According to r²SCAN, an O atom (neighbours Ga at 1.82 Å (which has 4 O), Zn at 1.92 Å (4 O), Zn at 1.93 Å (4 O); 2.99 Å from the defect) at an O vacancy (charge 0; the missing O was bonded to 4 Zn; nearest metals Zn at 1.5 Å, Zn at 1.5 Å, Zn at 1.8 Å, Ga at 2.9 Å and Zn at 3.0 Å) in amorphous Ga-Zn oxide (Ga:Zn = 1:2) (remark: such values missed their lab check; a learned potential made the glass) has an oxygen-17 quadrupolar coupling C_Q of 4.30 MHz and an asymmetry parameter η of the electric field gradient tensor of 0.74.
According to LAK on r²SCAN geometries, an O atom (bonded to 3 In and 1 Zn; 3.48 Å from the defect) at interstitial H (charge -1; as a hydroxyl; nearest metals Zn at 2.3 Å, Ga at 2.3 Å, In at 2.6 Å, Ga at 2.7 Å and Ga at 3.2 Å) in glassy InGaZnO₄ (remark: such values missed their lab check; a learned potential made the glass; it may ionize in a larger cell; metals trap two of the electrons, and in HSE06 such forms are almost never as stable as charge +1; includes a lasting rearrangement of the glass; the sign means little, as η is near 1) has an oxygen-17 quadrupolar coupling C_Q of 2.52 MHz.
According to r²SCAN, an O atom (bonded to 2 In and 2 Zn; 3.10 Å from the defect) at interstitial H (charge -1; as a hydroxyl; nearest metals Zn at 2.4 Å, Zn at 2.5 Å, In at 2.6 Å, In at 2.6 Å and In at 2.8 Å) in indium zinc oxide (amorphous, 1 In per 2 Zn) (remark: such values missed their lab check; a learned potential made the glass; it may ionize in a larger cell; metals trap two of the electrons, and in HSE06 such forms are almost never as stable as charge +1; includes a lasting rearrangement of the glass) has an oxygen-17 quadrupolar coupling C_Q of 3.19 MHz and an asymmetry parameter η of the electric field gradient tensor of 0.09.
According to r²SCAN with semicore states, an O atom (bonded to 4 Ga at 1.89 to 2.24 Å) in glassy Ga₂O₃ (quenched structure 4, no defects) (remark: such values missed their lab check; a learned potential made the glass) has an oxygen-17 quadrupolar coupling C_Q of 2.68 MHz.
According to HSE06 on r²SCAN geometries, an O atom (bonded to 3 In and 1 Ga; 2.90 Å from the defect) at interstitial H (charge -1; as a hydroxyl; nearest metals Ga at 2.3 Å, In at 2.5 Å, In at 2.5 Å, In at 2.8 Å and Ga at 2.9 Å) in amorphous indium gallium zinc oxide with an atomic ratio of In:Ga:Zn = 3:1:1 (remark: such values missed their lab check; a learned potential made the glass; it may ionize in a larger cell; metals trap two of the electrons, and in HSE06 such forms are almost never as stable as charge +1; includes a lasting rearrangement of the glass; the sign means little, as η is near 1) has an oxygen-17 quadrupolar coupling C_Q of -1.39 MHz.
At the r²SCAN with semicore states level, an O atom (bonded to 1 In, 2 Ga and 1 Zn at 1.87 to 2.28 Å) in amorphous In-Ga-Zn oxide (In:Ga:Zn = 1:1:2) (defect-free, quenched sample 5) (remark: such values missed their lab check; a learned potential made the glass) shows an oxygen-17 quadrupolar coupling C_Q of 1.70 MHz.
According to HSE06 on r²SCAN geometries, an O atom (bonded to 3 Zn; 2.75 Å from the defect) at interstitial H (charge +1; as a hydroxyl; nearest metals In at 2.6 Å, In at 2.7 Å, Zn at 2.7 Å, Zn at 2.8 Å and Zn at 3.0 Å) in amorphous indium gallium zinc oxide with an atomic ratio of In:Ga:Zn = 2:1:2 (remark: such values missed their lab check; a learned potential made the glass) has an oxygen-17 quadrupolar coupling C_Q of 3.15 MHz.
At the LAK on r²SCAN geometries level, an O atom (bonded to 3 Ga; 2.79 Å from the defect) at an O vacancy holding one H (charge +1; as H on metal; the missing O was bonded to 1 In and 2 Ga; nearest metals Ga at 1.8 Å, In at 2.0 Å, Ga at 2.7 Å, Ga at 3.0 Å and In at 3.2 Å) in indium gallium oxide (amorphous, 1 In per 1 Ga) (remark: such values missed their lab check; a learned potential made the glass) shows an oxygen-17 quadrupolar coupling C_Q of 5.69 MHz.
At the HSE06 on r²SCAN geometries level, an O atom (bonded to 1 Ga and 3 Zn; 3.60 Å from the defect) at interstitial H (charge +1; as a hydroxyl; nearest metals Zn at 2.4 Å, Zn at 2.5 Å, Zn at 2.7 Å, Ga at 2.9 Å and In at 2.9 Å) in amorphous In-Ga-Zn oxide (In:Ga:Zn = 1:3:6) (remark: such values missed their lab check; a learned potential made the glass) shows an oxygen-17 quadrupolar coupling C_Q of 2.14 MHz.
According to r²SCAN, an O atom (bonded to 2 In and 2 Ga; to 1 In and 2 Ga without the defect; 2.67 Å from the defect) at an O vacancy holding two H (charge 0; as two H on metals; the missing O was bonded to 3 In and 1 Ga; nearest metals In at 2.2 Å, In at 2.2 Å, In at 2.2 Å, Ga at 2.3 Å and In at 3.1 Å) in amorphous indium gallium zinc oxide with an atomic ratio of In:Ga:Zn = 4:1:1 (remark: such values missed their lab check; a learned potential made the glass) has an oxygen-17 quadrupolar coupling C_Q of 2.43 MHz and an asymmetry parameter η of the electric field gradient tensor of 0.87.
At the r²SCAN with semicore states level, an O atom (bonded to 2 In and 2 Zn at 2.02 to 2.14 Å) in amorphous indium gallium zinc oxide with an atomic ratio of In:Ga:Zn = 4:2:3 (quenched structure 6, no defects) (remark: such values missed their lab check; a learned potential made the glass) shows an oxygen-17 quadrupolar coupling C_Q of -2.73 MHz.
At the r²SCAN level, an O atom (bonded to 3 In; to 4 In without the defect; 2.45 Å from the defect) at an O vacancy holding one H (charge +1; as H on metal; the missing O was bonded to 3 In; nearest metals In at 1.6 Å, In at 2.2 Å, In at 2.4 Å, In at 3.1 Å and In at 3.8 Å) in amorphous In2O3 (remark: such values missed their lab check; a learned potential made the glass; includes a lasting rearrangement of the glass) shows an oxygen-17 quadrupolar coupling C_Q of 4.14 MHz and an asymmetry parameter η of the electric field gradient tensor of 0.48.